DFT results

When the reaction Si-O + HCl → Si-Cl + H-O of one molecule with one Si-O bond in organosilicate glass (SiCOH) with 25% of the bridging O atoms replaced by CH2 (Si32C16O48H32 supercell) (at one Si–O–Si linkage of 134°, 1.63 Å breaking bond selected for a low-energy saddle point, target Si bonded to 2 O and 2 C, leaving O to 2 Si) is calculated with r²SCAN+rVV10 (remark: this method missed its lab check on reaction energies; the glass is a bond-switching model; the attacked bond doesn't fully break), the free energy of reaction (each gas at 1 bar, 25 °C) is 1.19 eV, the free energy of reaction (each gas at 1 bar, 400 °C) is 1.76 eV and the free energy of reaction (each gas at 1 bar, 900 °C) is 2.49 eV.

When the reaction Si-CH3 + NH3 → Si-NH2 + CH4 of one molecule with one Si-CH3 bond in amorphous hydrogenated silicon carbonitride (a-SiCN:H) containing 39 at.% hydrogen (Si36N22C28H54 model) (single typical site: bond length 1.87 Å, Si under attack with 2 N and 2 C neighbors, departing C with 3 H and 1 Si neighbors and angles to the bond of 110°, 111° and 113°) is calculated with r²SCAN+rVV10 (remark: this method missed its lab check on reaction energies; the glass is a bond-switching model), the free energy of reaction (each gas at 1 bar, with the by-product removed to the gas, 25 °C) is -0.71 eV, the free energy of reaction (each gas at 1 bar, with the by-product removed to the gas, 400 °C) is -0.65 eV and the free energy of reaction (each gas at 1 bar, with the by-product removed to the gas, 900 °C) is -0.56 eV.

When the reaction Si-H + HF → Si-F + H2 of one molecule with one Si-H bond in Si44N62H26 supercell representing amorphous SiN:H with 20 at% H (cleavage of one 1.48 Å bond chosen for a low-lying transition state, the Si under attack having one H neighbor at 1.48 Å and three N at 1.71, 1.76 and 1.79 Å, the leaving H bonded to 1 Si) is calculated with r²SCAN+rVV10 (remark: this method missed its lab check on reaction energies; the glass is a bond-switching model), the free energy of reaction (each gas at 1 bar, with the by-product removed to the gas, 25 °C) is -1.58 eV, the free energy of reaction (each gas at 1 bar, with the by-product removed to the gas, 400 °C) is -1.49 eV and the free energy of reaction (each gas at 1 bar, with the by-product removed to the gas, 900 °C) is -1.41 eV.

When the reaction Si-C + HF → Si-F + H-C of one molecule with one Si-C bond in amorphous hydrogenated silicon carbide (a-SiC:H) containing 42 at.% hydrogen (Si40C44H60 model) (one site picked for a low TS, d(Si–C) = 1.9 Å, CN(attacked Si) = 4 C, CN(leaving C) = 4 Si, ∠Si–C–Si = 84°, 104°, 136° to the bond) is calculated with r²SCAN+rVV10 (remark: this method missed its lab check on reaction energies; the glass is a bond-switching model), the free energy of reaction (each gas at 1 bar, 25 °C) is -0.61 eV, the free energy of reaction (each gas at 1 bar, 400 °C) is -0.01 eV and the free energy of reaction (each gas at 1 bar, 900 °C) is 0.77 eV.